Relaxed structures from a DFT study of a Ga vacancy near the interface of Al2O3 on As-terminated In0.5Ga0.5As(001)

They can include metastable forms and reference structures, such as a clean host or a free molecule. Learned potentials proposed many of the starting structures, and made any amorphous part.

A periodic cell (Al58As56Ga23H4In24O81, charge -2, net moment 1 μB), relaxed in r2SCAN:
246
Lattice="11.849 0 0 0 11.7451 0 -0.5169 -0.4714 31.2563" pbc="T T T"
As 4.138 4.623 0.188
As 7.894 2.02 0.288
As 8.079 7.73 0.257
As 10.587 4.836 0.363
H 5.232 5.648 0.432
As 0.651 6.448 0.501
As 3.327 8.961 0.637
As 9.585 9.659 0.64
In 11.568 2.527 1.246
In 5.707 8.621 1.576
Ga 8.469 11.668 1.749
In 5.7 2.856 1.813
Ga 8.989 5.932 1.845
Ga 2.574 5.558 1.881
In 11.725 8.598 1.891
As 3.991 1.198 2.891
As 1.647 10.186 2.922
As 10.068 1.276 3.089
As 1.305 3.874 3.128
As 7.413 4.389 3.105
As 4.139 7.038 3.193
As 7.176 10.104 3.206
As 10.146 7.257 3.492
Ga 8.7 2.769 4.542
Ga 2.723 8.622 4.519
In 11.751 11.469 4.463
In 5.567 -0.058 4.559
Ga 2.876 2.648 4.553
In 11.733 5.515 4.642
In 5.732 5.642 4.696
Ga 8.645 8.715 4.735
As 1.426 1.232 6.046
As 7.305 1.3 6.031
As 4.126 4.148 6.121
As 10.028 4.183 6.117
As 1.43 7.113 6.06
As 7.284 7.191 6.145
As 4.09 10.09 6.062
As 10.087 10.171 6.096
In 11.683 2.705 7.515
Ga 2.777 5.671 7.531
In 11.647 8.589 7.511
Ga 2.744 11.526 7.545
Ga 8.693 11.617 7.519
In 5.739 2.716 7.582
Ga 8.673 5.705 7.557
In 5.688 8.681 7.579
As 10.057 1.293 9.022
As 1.4 4.217 9.009
As 7.309 4.24 9.047
As 4.113 7.143 9.021
As 10.039 7.164 9.042
As 1.385 10.061 9.034
As 7.337 10.145 9.021
As 4.123 1.247 9.052
Ga 2.768 2.761 10.474
Ga 8.711 2.78 10.467
In 5.688 5.698 10.52
In 11.623 5.655 10.484
Ga 2.75 8.581 10.489
Ga 8.679 8.67 10.498
In 5.754 11.574 10.541
In 11.648 11.56 10.487
As 1.371 1.343 11.948
As 4.165 10.023 11.943
As 7.355 1.372 11.981
As 4.11 4.203 12.017
As 10.062 4.174 12.004
As 1.351 7.124 11.965
As 7.291 7.191 11.965
As 10.061 10.13 12.002
Ga 2.786 -0.182 13.265
Ga 8.749 -0.05 13.44
Ga 2.662 5.635 13.447
Ga 8.649 5.679 13.361
In 5.784 2.811 13.519
In -0.201 8.618 13.459
In 5.737 8.619 13.545
In -0.18 2.759 13.56
As 4.128 1.223 14.769
As 9.954 7.11 14.839
As 1.409 10.223 14.774
As 3.994 7.096 14.891
As 7.399 10.25 14.859
As 7.31 4.398 15.027
As 10.107 1.32 15.119
As 1.371 4.216 15.115
Ga 2.843 8.846 16.229
Ga 8.764 8.752 16.279
In 5.62 -0.221 16.353
Ga 2.776 2.498 16.402
Ga 8.682 2.911 16.451
In 5.512 5.72 16.538
In 11.509 5.764 16.461
In -0.103 11.49 16.578
As 0.739 7.962 17.47
As 6.575 7.963 17.51
As 4.543 3.546 17.727
H 8.41 0.326 17.756
As 2.092 0.554 17.77
As 7.303 1.364 17.782
As 4.644 9.583 17.836
As 10.619 9.446 17.887
As 9.982 4.53 18.268
H 1.057 7.669 18.924
Al 3.021 3.995 19.436
O 9.645 -0.197 19.747
O 1.42 4.714 19.776
Al -0.157 3.807 19.893
O 6.888 5.935 19.851
Al 6.925 7.883 19.915
O 0.006 2.02 19.969
Al 8.643 5.746 20.006
Al 1.573 1.096 20.063
Al 7.477 1.783 20.217
O 6.962 9.665 20.171
O 4.573 0.387 20.328
O 8.784 7.526 20.417
Al 10.423 1.101 20.52
O 2.771 2.502 20.528
Al 8.372 10.706 20.511
O 9.142 2.379 20.553
O 3.837 5.203 20.561
O 6.102 2.817 20.739
Al 5.68 10.873 20.676
Al 4.49 1.998 20.785
Al 5.483 5.796 20.902
O 7.178 0.203 20.984
Al 2.147 5.882 21.061
O 5.461 7.567 21.099
O 1.135 -0.054 21.296
O 2.648 7.562 21.407
O 11.164 3.924 21.621
O 8.752 5.001 21.639
O 0.404 6.428 21.639
Al 9.857 8.283 21.683
O -0.293 8.943 21.838
O 9.14 9.911 21.887
Al 4.145 8.372 22.034
O 4.775 10.081 22.041
Al 9.359 3.367 22.057
O 10.517 0.789 22.294
O 6.245 5.169 22.425
Al 1.097 7.916 22.385
Al 0.652 10.465 22.397
O 4.385 2.724 22.5
Al 6.18 3.365 22.488
O 2.028 4.843 22.544
O 7.814 2.612 22.687
Al 0.213 5.029 22.686
Al 2.744 3.308 22.905
Al 7.933 5.935 22.965
O 9.291 7.208 23.013
O 1.976 9.464 22.992
Al 9.734 10.88 23.246
O 1.246 2.529 23.345
Al 11.443 1.87 23.365
Al 4.823 11.027 23.606
O 5.915 0.808 23.738
O 10.139 3.043 23.714
O 4.101 7.76 23.729
O 11.391 10.736 23.845
O 8.497 0.079 24.047
O 3.562 0.556 24.148
Al 7.498 1.537 24.06
O 1.194 7.432 24.11
O 7.094 7.101 24.249
O 6.108 3.198 24.331
O 8.322 4.893 24.435
O -0.394 5.235 24.37
O 6.162 10.077 24.397
Al 4.664 1.965 24.491
O 9.057 9.49 24.526
Al 2.566 8.675 24.584
O 3.253 3.324 24.687
Al 8.821 7.769 24.654
Al 5.389 7.225 24.804
O 3.816 10.006 24.851
O 0.043 1.334 24.978
Al 9.979 4.322 24.96
Al 7.737 10.504 24.998
Al 6.673 4.657 25.154
Al 1.52 2.356 25.278
O 5.104 5.521 25.293
Al 0.746 6.266 25.365
Al -0.13 -0.322 25.479
Al 3.029 -0.298 25.694
O 1.403 10.632 25.755
O 7.914 1.695 25.855
Al 3.582 4.67 25.861
O 2.381 5.885 25.948
O 9.622 7.078 25.989
Al 5.343 9.88 26.027
O 2.481 1.28 26.331
O 4.978 1.947 26.291
O 0.957 3.592 26.329
O 5.347 8.123 26.335
O 2.315 8.419 26.339
O 9.866 3.489 26.504
O 10.447 0.16 26.649
O 7.129 10.266 26.618
Al 9.539 1.699 26.705
Al 6.574 2.332 26.838
O 6.806 4.103 26.791
O 0.266 6.844 26.971
O 4.383 11.076 26.952
Al 1.182 9.548 27.322
Al 10.499 7.734 27.373
O 11.178 9.391 27.425
O 3.556 3.864 27.463
Al 2.147 6.985 27.517
Al 3.528 2.04 27.576
Al 1.111 3.635 28.05
Al 5.2 7.632 28.068
O 0.832 11.162 28.144
O 3.858 6.5 28.216
O 8.538 8.446 28.298
Al 7.785 10.022 28.257
Al 10.849 11.072 28.344
Al 9.706 3.747 28.39
Al 6.759 4.884 28.377
O 6.604 6.624 28.43
O 6.903 2.005 28.491
O 9.351 2 28.45
O 1.949 2.159 28.693
O -0.475 4.131 28.729
O 1.702 5.312 28.698
O 1.813 8.455 28.67
Al 4.783 11.188 28.73
O 9.058 11.162 28.698
O 8.465 4.96 28.767
O 4.7 9.133 28.846
O 4.49 1.331 28.914
O 10.353 6.778 28.899
Al 3.639 4.887 29
O 6.575 11.109 29.044
Al 8.465 6.869 29.13
O 5.451 4.11 29.245
Al 8.026 0.799 29.271
Al -0.058 5.774 29.348
Al 1.635 0.445 29.377
O 3.102 11.044 29.465
Al 3.062 9.25 29.672
Al 5.668 2.357 29.763
H 9.452 9.422 30.462
As -0.203 0.075 30.86

A periodic cell (Al58As56Ga23H4In24O81, charge -1), relaxed in r2SCAN:
246
Lattice="11.849 0 0 0 11.7451 0 -0.5169 -0.4714 31.2563" pbc="T T T"
As 8.048 7.78 0.137
As 4.13 4.646 0.208
As 7.883 2.017 0.265
As 10.63 4.689 0.27
As 0.608 6.415 0.255
H 5.195 5.721 0.402
As 2.026 1.375 0.532
As 9.558 9.676 0.579
In 5.117 9.112 1.095
As 2.671 10.776 1.056
In 11.765 2.663 1.566
Ga 8.968 5.929 1.659
Ga 8.384 11.676 1.711
In 5.621 2.918 1.794
Ga 2.482 5.678 1.771
In 11.586 8.43 1.759
As 4.007 7.336 2.907
As 9.991 1.347 3.033
As 7.371 4.467 2.995
As 1.313 10.07 3.023
As 7.003 10.097 3.009
As 4.022 1.348 3.1
As 1.349 4.133 3.274
As 10.016 7.225 3.423
In 5.675 5.909 4.439
In 11.643 -0.052 4.521
Ga 8.66 2.9 4.5
Ga 2.753 8.703 4.536
In 5.678 0.008 4.569
Ga 8.55 8.824 4.58
Ga 2.931 2.866 4.654
In 11.68 5.695 4.718
As 1.437 1.366 6.037
As 7.347 1.41 6.034
As 7.243 7.3 6.05
As 4.097 10.201 6.033
As 10.037 10.223 6.026
As 9.999 4.267 6.108
As 4.192 4.423 6.076
As 1.411 7.276 6.08
Ga 8.715 -0.039 7.505
In 11.666 2.802 7.524
In 5.747 2.874 7.515
Ga 2.787 5.826 7.537
Ga 8.624 5.803 7.507
In 11.617 8.731 7.523
Ga 2.74 11.624 7.528
In 5.676 8.763 7.55
As 4.132 1.377 8.988
As 10.066 1.369 9.028
As 1.403 4.33 8.979
As 7.307 4.34 9.038
As 4.118 7.258 9.04
As 10.011 7.253 9.001
As 1.381 10.176 9.032
As 7.336 10.231 8.988
Ga 2.769 2.857 10.447
In 5.749 -0.066 10.495
In 11.654 -0.092 10.51
Ga 8.708 2.864 10.457
In 5.684 5.783 10.524
In 11.608 5.753 10.459
Ga 2.744 8.688 10.494
Ga 8.67 8.753 10.482
As 1.389 1.435 11.943
As 4.176 10.124 11.927
As 7.354 1.444 11.967
As 4.11 4.277 12.01
As 10.067 4.256 11.99
As 1.345 7.209 11.953
As 7.296 7.268 11.961
As 10.063 10.195 11.996
Ga 2.794 -0.101 13.265
Ga 8.745 0.009 13.432
Ga 2.657 5.709 13.437
Ga 8.65 5.748 13.362
In 5.78 2.872 13.514
In -0.204 8.684 13.471
In 5.735 8.694 13.532
In -0.176 2.837 13.551
As 4.135 1.282 14.781
As 1.429 10.284 14.776
As 4.005 7.154 14.887
As 9.962 7.159 14.855
As 7.403 10.301 14.86
As 7.316 4.445 15.028
As 10.122 1.371 15.1
As 1.379 4.28 15.115
Ga 2.85 8.89 16.241
Ga 8.771 8.804 16.288
In 5.624 -0.181 16.356
Ga 2.777 2.558 16.404
Ga 8.694 2.944 16.442
In 5.512 5.757 16.54
In 11.513 5.801 16.48
In -0.091 -0.204 16.577
As 0.749 8.004 17.474
As 6.585 7.989 17.522
H 8.432 0.342 17.726
As 2.104 0.615 17.784
As 7.327 1.381 17.769
As 4.544 3.568 17.752
As 10.634 9.495 17.895
As 4.667 9.619 17.857
As 10.003 4.511 18.274
H 1.079 7.726 18.929
Al 3.011 3.968 19.468
O 9.608 -0.238 19.769
O 1.408 4.675 19.81
Al -0.162 3.753 19.918
O 6.882 5.899 19.857
Al 6.918 7.836 19.927
O 0.012 1.962 20.018
Al 8.641 5.702 20.003
Al 1.588 1.053 20.103
Al 7.488 1.739 20.204
O 6.944 9.605 20.223
O 4.522 0.342 20.341
O 8.787 7.481 20.412
Al 10.417 1.042 20.535
Al 8.341 10.66 20.542
O 9.154 2.329 20.562
O 2.765 2.497 20.649
O 3.825 5.162 20.606
O 6.115 2.783 20.727
Al 5.631 10.814 20.656
Al 4.511 1.957 20.782
Al 5.481 5.742 20.915
O 7.134 0.162 20.963
Al 2.127 5.837 21.106
O 5.45 7.509 21.123
O 1.179 -0.138 21.309
O 2.622 7.511 21.48
O 8.743 4.944 21.633
O 11.16 3.868 21.65
O 0.385 6.373 21.7
Al 9.863 8.232 21.675
O -0.288 8.884 21.883
O 9.15 9.861 21.899
O 4.735 10.02 22.046
Al 9.356 3.317 22.063
Al 4.14 8.301 22.066
O 10.534 0.712 22.312
O 6.249 5.112 22.437
Al 0.683 10.39 22.407
O 4.429 2.634 22.516
Al 6.196 3.308 22.485
Al 1.071 7.835 22.488
O 2.015 4.766 22.565
O 7.817 2.539 22.68
Al 0.208 4.964 22.729
Al 2.744 3.201 22.789
Al 7.935 5.878 22.961
O 9.3 7.145 22.994
O 1.941 9.376 23.11
Al 9.768 10.83 23.248
O 1.262 2.425 23.318
Al 11.443 1.822 23.372
Al 4.802 10.947 23.613
O 10.126 2.974 23.725
O 5.914 0.712 23.759
O 4.105 7.688 23.77
O 11.439 10.697 23.868
O 8.49 0.001 24.022
Al 7.493 1.462 24.049
O 3.553 0.468 24.152
O 1.184 7.311 24.215
O 6.132 3.113 24.333
O 7.116 7.054 24.254
O 8.324 4.832 24.432
O -0.392 5.144 24.418
O 6.138 9.975 24.397
Al 4.661 1.896 24.465
O 9.079 9.428 24.54
O 3.26 3.263 24.639
Al 8.85 7.704 24.628
Al 2.579 8.535 24.654
Al 5.417 7.156 24.82
O 3.776 9.926 24.902
O 0.045 1.338 25.018
Al 9.967 4.251 24.978
Al 7.725 10.426 24.961
Al 6.684 4.577 25.148
Al 1.571 2.345 25.231
O 5.127 5.449 25.287
Al -0.083 -0.334 25.454
Al 0.765 6.099 25.48
Al 3.044 -0.346 25.729
O 7.932 1.618 25.844
Al 3.597 4.593 25.837
O 9.698 6.983 25.924
O 2.466 5.88 25.991
Al 5.341 9.81 26.03
O 1.383 10.696 26.062
O 2.504 1.261 26.3
O 4.99 1.872 26.273
O 1.041 3.634 26.264
O 5.352 8.058 26.354
O 2.253 8.387 26.43
O 9.869 3.416 26.523
O 10.401 0.048 26.563
O 7.148 10.217 26.604
Al 9.544 1.651 26.688
Al 6.585 2.261 26.809
O 6.819 4.028 26.784
O 4.421 11.035 26.948
O 0.295 6.639 27.169
O 3.6 3.786 27.446
Al 10.348 7.697 27.377
O 11.209 9.263 27.371
Al 1.208 9.501 27.504
Al 3.562 1.968 27.554
Al 2.246 6.928 27.575
Al 1.169 3.579 28.002
Al 5.245 7.581 28.097
Al 10.714 10.851 28.078
O 8.606 8.382 28.176
Al 7.789 9.943 28.239
O 3.922 6.445 28.272
Al 6.78 4.807 28.367
O 6.656 6.558 28.393
O 6.926 1.924 28.459
O 9.419 1.873 28.463
Al 9.738 3.654 28.479
O 1.923 2.066 28.623
O -0.425 4.096 28.629
O 0.535 11.09 28.568
O 1.807 5.207 28.677
Al 4.791 11.082 28.719
O 8.469 4.853 28.79
O 1.873 8.361 28.81
O 9.105 11.057 28.758
O 4.49 1.244 28.918
O 10.287 6.71 28.857
O 4.734 9.088 28.86
Al 3.679 4.803 28.997
Al 0 5.819 28.991
O 6.613 11.043 29.036
Al 8.464 6.8 29.143
O 5.469 4.032 29.241
Al 8.01 0.722 29.276
O 3.064 10.915 29.361
Al 1.687 0.419 29.459
Al 5.688 2.279 29.739
Al 3.111 9.155 29.881
H 9.557 9.446 30.439

A periodic cell (Al58As56Ga23H4In24O81, charge -1), relaxed in r2SCAN:
246
Lattice="11.849 0 0 0 11.7451 0 -0.5169 -0.4714 31.2563" pbc="T T T"
As 0.778 0.59 0.169
As 4.139 4.654 0.209
As 8.056 7.764 0.163
As 7.921 2.046 0.265
As 10.657 4.693 0.299
As 0.623 6.423 0.268
H 5.244 5.677 0.421
As 9.564 9.685 0.576
In 5.332 9.037 1.035
As 2.593 10.859 0.989
In 0.022 2.712 1.605
Ga 8.979 5.905 1.678
In 11.576 8.428 1.748
Ga 8.444 11.716 1.721
In 5.644 2.901 1.786
Ga 2.524 5.724 1.776
As 4.078 7.347 2.895
As 3.939 1.355 2.99
As 10.028 1.401 3.038
As 7.374 4.45 3.006
As 1.349 10.024 2.984
As 7.045 10.126 2.999
As 1.412 4.179 3.295
As 10.015 7.229 3.426
In 5.682 5.895 4.445
In 11.677 -0.062 4.466
In 5.607 0.009 4.483
Ga 8.657 2.878 4.513
Ga 2.786 8.685 4.515
Ga 8.559 8.83 4.588
Ga 2.96 2.857 4.651
In 11.673 5.695 4.72
As 1.444 1.361 6.017
As 7.292 1.389 5.992
As 7.249 7.298 6.046
As 4.096 10.203 6.014
As 10.058 10.235 6.002
As 9.997 4.26 6.106
As 4.204 4.412 6.081
As 1.425 7.272 6.064
Ga 8.696 -0.043 7.465
In 11.67 2.792 7.51
In 5.751 2.863 7.52
Ga 2.785 5.818 7.529
Ga 8.63 5.803 7.504
In 11.625 8.732 7.504
In 5.679 8.765 7.535
Ga 2.739 11.625 7.516
As 4.13 1.37 8.985
As 10.051 1.363 8.999
As 1.403 4.322 8.97
As 7.31 4.339 9.031
As 4.118 7.259 9.024
As 10.019 7.256 8.989
As 1.383 10.176 9.02
As 7.338 10.23 8.973
Ga 2.767 2.853 10.442
Ga 8.71 2.859 10.446
In 11.61 5.75 10.449
In 5.751 -0.071 10.486
In 11.642 -0.093 10.489
In 5.682 5.783 10.512
Ga 2.745 8.687 10.483
Ga 8.673 8.752 10.469
As 1.38 1.43 11.931
As 1.346 7.206 11.941
As 7.297 7.266 11.949
As 4.176 10.122 11.917
As 7.354 1.442 11.958
As 4.109 4.276 12
As 10.067 4.253 11.979
As 10.062 10.193 11.986
Ga 2.79 -0.103 13.254
Ga 8.743 0.007 13.425
Ga 2.656 5.707 13.429
Ga 8.649 5.744 13.353
In -0.178 2.835 13.544
In 5.78 2.871 13.506
In -0.205 8.68 13.46
In 5.736 8.692 13.523
As 4.132 1.281 14.772
As 9.961 7.156 14.846
As 1.426 10.281 14.764
As 4.004 7.154 14.876
As 7.401 10.299 14.854
As 7.315 4.444 15.021
As 10.118 1.37 15.095
As 1.377 4.278 15.107
Ga 2.85 8.89 16.23
Ga 8.768 8.799 16.281
In 5.62 -0.183 16.35
Ga 2.777 2.558 16.399
Ga 8.69 2.942 16.439
In 5.509 5.76 16.532
In 11.511 5.799 16.475
In -0.093 -0.206 16.566
As 0.748 8.004 17.465
As 6.584 7.986 17.524
H 8.426 0.342 17.73
As 4.541 3.578 17.743
As 2.101 0.61 17.773
As 7.32 1.382 17.771
As 10.632 9.493 17.884
As 4.664 9.616 17.85
As 10.005 4.514 18.279
H 1.078 7.726 18.92
Al 3.016 3.966 19.471
O 9.615 -0.234 19.771
O 1.414 4.676 19.823
Al -0.158 3.76 19.926
O 6.884 5.898 19.866
Al 6.919 7.835 19.932
O 0.011 1.969 20.016
Al 8.643 5.701 20.011
Al 1.587 1.055 20.092
Al 7.483 1.74 20.209
O 6.947 9.606 20.224
O 4.529 0.334 20.356
O 8.789 7.48 20.418
Al 10.418 1.051 20.537
Al 8.348 10.66 20.538
O 9.149 2.334 20.568
O 2.771 2.486 20.621
O 3.83 5.156 20.615
O 6.106 2.775 20.743
Al 5.642 10.814 20.675
Al 4.502 1.948 20.802
Al 5.482 5.743 20.924
O 7.145 0.162 20.971
Al 2.136 5.83 21.119
O 5.453 7.51 21.134
O 1.172 -0.133 21.3
O 2.63 7.504 21.49
O 8.746 4.945 21.643
O 11.166 3.865 21.663
O 0.393 6.367 21.718
Al 9.863 8.23 21.682
O -0.283 8.877 21.877
O 9.153 9.861 21.898
Al 9.358 3.317 22.073
Al 4.144 8.301 22.082
O 4.747 10.018 22.064
O 10.529 0.727 22.315
O 6.249 5.111 22.448
Al 0.685 10.389 22.397
O 4.416 2.636 22.531
Al 6.192 3.307 22.497
Al 1.078 7.837 22.49
O 2.024 4.768 22.587
O 7.817 2.546 22.694
Al 0.214 4.959 22.747
Al 2.748 3.212 22.846
Al 7.933 5.875 22.971
O 9.291 7.147 23.005
O 1.953 9.382 23.097
Al 9.766 10.838 23.24
O 1.265 2.428 23.344
Al 11.445 1.825 23.382
Al 4.811 10.949 23.628
O 10.132 2.981 23.738
O 5.917 0.72 23.763
O 4.104 7.692 23.788
O 11.432 10.692 23.848
O 8.493 0 24.027
Al 7.5 1.461 24.054
O 3.559 0.474 24.178
O 1.176 7.341 24.227
O 6.123 3.12 24.345
O 7.109 7.046 24.28
O 8.323 4.833 24.442
O -0.38 5.147 24.439
O 6.149 9.986 24.415
Al 4.668 1.895 24.486
O 9.081 9.423 24.549
Al 8.847 7.7 24.642
O 3.26 3.251 24.676
Al 2.575 8.562 24.661
Al 5.408 7.161 24.849
O 3.795 9.929 24.912
O 0.044 1.317 25.022
Al 9.969 4.259 24.991
Al 7.738 10.428 24.978
Al 6.678 4.587 25.156
Al 1.567 2.316 25.268
O 5.114 5.452 25.312
Al -0.086 -0.359 25.442
Al 0.754 6.14 25.49
Al 3.047 -0.356 25.742
O 7.94 1.621 25.845
Al 3.588 4.588 25.867
O 9.703 6.975 25.933
O 2.439 5.859 26.01
Al 5.35 9.818 26.05
O 1.396 10.638 25.965
O 4.996 1.861 26.292
O 1.034 3.578 26.317
O 2.496 1.232 26.352
O 5.354 8.068 26.384
O 2.272 8.366 26.438
O 9.868 3.417 26.532
O 10.401 0.034 26.557
O 7.155 10.226 26.619
Al 9.557 1.643 26.688
Al 6.595 2.26 26.815
O 6.818 4.03 26.79
O 4.407 11.015 26.986
O 0.29 6.649 27.19
Al 10.346 7.689 27.393
O 11.207 9.251 27.374
O 3.595 3.771 27.472
Al 1.215 9.488 27.473
Al 3.574 1.953 27.585
Al 2.245 6.922 27.599
Al 1.172 3.563 28.048
Al 5.231 7.594 28.13
Al 10.743 10.85 28.083
O 8.603 8.374 28.185
Al 7.802 9.944 28.25
O 3.921 6.438 28.282
Al 6.779 4.812 28.372
O 6.646 6.563 28.415
O 0.62 11.085 28.402
O 6.952 1.913 28.459
O 9.442 1.868 28.464
Al 9.739 3.653 28.473
O 1.94 2.06 28.707
O -0.428 4.093 28.655
O 1.805 5.203 28.698
O 8.468 4.852 28.796
O 1.88 8.38 28.82
Al 4.795 11.075 28.761
O 9.122 11.053 28.752
O 4.519 1.243 28.939
O 10.281 6.704 28.875
O 4.702 9.089 28.916
Al 3.683 4.798 29.014
Al -0.005 5.816 29.013
O 6.623 11.028 29.059
O 5.481 4.026 29.247
Al 8.456 6.798 29.154
Al 8.044 0.72 29.284
Al 1.65 0.397 29.454
O 3.076 10.962 29.451
Al 5.723 2.277 29.743
Al 3.068 9.191 29.945
H 9.552 9.427 30.431

A periodic cell (Al58As56Ga23H4In24O81, charge -1), relaxed in r2SCAN:
246
Lattice="11.849 0 0 0 11.7451 0 -0.5169 -0.4714 31.2563" pbc="T T T"
As 4.134 4.548 0.178
As 3.842 8.398 0.174
As 0.654 0.536 0.305
As 7.898 2.062 0.258
As 8.258 7.622 0.269
As 10.702 4.795 0.432
H 5.252 5.557 0.357
As 0.698 6.483 0.518
As 9.541 9.701 0.592
In 6.014 8.33 1.625
In 11.809 2.728 1.686
Ga 8.422 0.005 1.771
In 11.649 8.68 1.827
In 5.753 2.921 1.879
Ga 2.673 5.64 1.89
Ga 9.147 5.93 1.954
Ga 3.043 9.249 2.205
As 1.282 10.896 2.325
As 4.081 1.285 2.99
As 9.978 1.441 3.132
As 7.394 4.546 3.157
As 4.103 7.216 3.249
As 7.165 10.165 3.209
As 1.448 4.12 3.358
As 10.255 7.351 3.573
In 11.647 0.038 4.608
Ga 8.656 2.926 4.644
In 5.559 -0.047 4.728
Ga 2.993 2.75 4.65
Ga 8.694 8.84 4.728
In 5.767 5.837 4.845
In 0.026 5.741 4.926
As 1.7 7.377 6.019
As 3.954 10.07 5.997
As 1.524 1.335 6.111
As 7.347 1.371 6.076
As 10.18 10.207 6.139
As 4.183 4.276 6.206
As 10.068 4.302 6.158
As 7.357 7.367 6.22
In -0.032 8.603 7.535
Ga 8.765 -0.051 7.555
In -0.122 2.808 7.567
In 5.803 2.804 7.642
Ga 2.752 5.825 7.571
Ga 8.726 5.813 7.62
In 5.645 8.869 7.568
Ga 2.881 11.564 7.582
As 4.175 7.235 9.049
As 7.382 10.224 9.033
As 4.167 1.351 9.097
As 10.115 1.372 9.056
As 1.45 4.307 9.054
As 7.365 4.336 9.092
As 10.107 7.277 9.068
As 1.446 10.164 9.078
In -0.151 -0.114 10.526
Ga 2.807 2.846 10.522
Ga 8.761 2.858 10.501
In 11.656 5.737 10.518
Ga 2.804 8.662 10.512
Ga 8.723 8.754 10.52
In 5.807 -0.087 10.561
In 5.724 5.787 10.553
As 1.413 1.412 11.984
As 7.402 1.444 12.01
As 10.105 4.248 12.04
As 1.397 7.203 11.988
As 7.34 7.264 11.989
As 4.22 10.095 11.967
As 10.103 10.201 12.033
As 4.15 4.286 12.052
Ga 2.824 -0.127 13.284
Ga 8.681 5.747 13.389
Ga 8.786 0.01 13.467
In 5.814 2.873 13.536
Ga 2.693 5.71 13.472
In -0.163 8.679 13.487
In -0.143 2.818 13.585
In 5.776 8.674 13.567
As 4.16 1.275 14.784
As 1.458 10.274 14.807
As 4.031 7.152 14.928
As 9.993 7.167 14.87
As 7.439 10.295 14.882
As 7.337 4.449 15.047
As 10.148 1.37 15.138
As 1.409 4.275 15.136
Ga 8.81 8.809 16.31
Ga 2.869 8.883 16.276
In 5.645 -0.185 16.35
Ga 2.799 2.549 16.401
Ga 8.711 2.952 16.449
In 11.541 5.802 16.48
In -0.069 -0.212 16.596
In 5.532 5.744 16.564
As 0.772 7.994 17.502
As 6.604 7.991 17.514
H 8.432 0.353 17.734
As 2.128 0.615 17.788
As 7.325 1.391 17.751
As 4.566 3.539 17.763
As 10.665 9.489 17.929
As 4.698 9.631 17.878
As 9.986 4.525 18.246
H 1.096 7.705 18.956
Al 2.993 3.946 19.434
O 9.583 -0.251 19.753
O 1.391 4.658 19.754
O 6.87 5.885 19.828
Al -0.187 3.746 19.861
Al 6.907 7.833 19.906
O -0.028 1.958 19.969
Al 8.627 5.701 19.975
Al 1.556 1.062 20.081
Al 7.442 1.743 20.175
O 6.924 9.598 20.211
O 4.476 0.353 20.343
O 8.761 7.476 20.404
Al 10.381 1.044 20.503
O 9.11 2.327 20.532
Al 8.304 10.665 20.523
O 3.803 5.156 20.566
Al 5.588 10.808 20.592
O 2.722 2.504 20.663
O 6.079 2.789 20.718
Al 4.474 1.968 20.774
O 7.091 0.165 20.925
Al 5.461 5.732 20.872
Al 2.114 5.834 21.037
O 5.436 7.5 21.081
O 1.113 -0.112 21.286
O 2.614 7.518 21.391
O 11.128 3.857 21.595
O 8.725 4.951 21.611
O 0.365 6.384 21.59
Al 9.822 8.242 21.662
O -0.328 8.892 21.827
O 9.104 9.867 21.889
Al 9.315 3.314 22.025
Al 4.128 8.309 21.995
O 4.715 10.025 22.011
O 10.478 0.73 22.287
O 6.22 5.119 22.409
Al 1.061 7.856 22.361
Al 0.623 10.403 22.365
O 4.392 2.657 22.511
Al 6.161 3.318 22.47
O 1.971 4.769 22.508
Al 0.168 4.984 22.627
O 7.779 2.545 22.664
Al 2.693 3.201 22.752
Al 7.904 5.887 22.926
O 9.266 7.159 22.993
O 1.914 9.401 23.017
Al 9.707 10.849 23.225
Al 11.397 1.84 23.333
O 1.219 2.428 23.31
Al 4.772 10.968 23.577
O 10.086 2.992 23.684
O 4.08 7.703 23.701
O 5.865 0.738 23.752
O 11.379 10.697 23.823
O 8.447 0.017 24.028
Al 7.444 1.477 24.035
O 3.508 0.504 24.128
O 1.212 7.301 24.059
O 7.064 7.045 24.218
O 6.096 3.134 24.322
O 11.426 5.161 24.317
Al 4.612 1.929 24.448
O 8.291 4.842 24.394
O 6.105 10.006 24.384
Al 2.566 8.557 24.538
O 9.023 9.429 24.542
O 3.197 3.274 24.632
Al 8.779 7.707 24.627
Al 5.366 7.153 24.768
Al 9.94 4.281 24.914
O 3.741 9.956 24.85
O -0.041 1.36 24.994
Al 7.685 10.44 24.976
Al 6.659 4.603 25.122
Al 1.502 2.358 25.224
O 5.087 5.451 25.276
Al 0.786 6.106 25.292
Al -0.162 -0.315 25.4
Al 2.993 -0.315 25.678
O 7.865 1.638 25.834
Al 3.571 4.579 25.834
O 2.427 5.849 25.918
O 1.326 10.714 25.943
O 9.541 6.947 25.959
Al 5.286 9.826 26.007
O 2.429 1.272 26.308
O 4.913 1.956 26.277
O 0.936 3.607 26.283
O 5.314 8.06 26.29
O 2.221 8.395 26.291
O 10.314 0.028 26.506
O 9.835 3.432 26.459
Al 9.496 1.644 26.624
O 7.079 10.234 26.613
Al 6.526 2.301 26.803
O 6.804 4.063 26.765
O 0.27 6.715 26.869
O 4.366 11.09 26.9
Al 10.558 7.529 27.246
O 11.118 9.236 27.257
Al 1.106 9.5 27.305
O 3.44 3.807 27.482
Al 2.113 6.929 27.459
Al 3.469 1.988 27.569
Al 1.097 3.599 28.015
Al 5.198 7.574 28.018
Al 10.619 10.805 28.017
O 3.822 6.479 28.191
Al 9.684 3.678 28.319
Al 7.683 9.985 28.271
O 9.357 1.908 28.391
Al 6.746 4.818 28.359
O 6.587 6.557 28.416
O 8.417 8.429 28.355
O 0.464 11.087 28.426
O 6.866 1.993 28.465
O 1.742 8.425 28.619
O 1.811 2.043 28.698
O 11.344 4.056 28.714
O 1.651 5.283 28.692
O 4.708 9.142 28.698
O 9.032 11.094 28.725
Al 4.749 11.185 28.668
O 8.456 4.883 28.766
O 10.343 6.715 28.829
O 4.435 1.292 28.913
Al 3.598 4.872 29.004
O 6.537 11.132 29.037
Al 8.446 6.821 29.09
Al 7.973 0.782 29.247
O 5.403 4.075 29.198
O 3.001 10.975 29.33
Al -0.101 5.686 29.393
Al 1.554 0.356 29.454
Al 3.068 9.194 29.523
Al 5.621 2.336 29.755
H 9.473 9.394 30.422
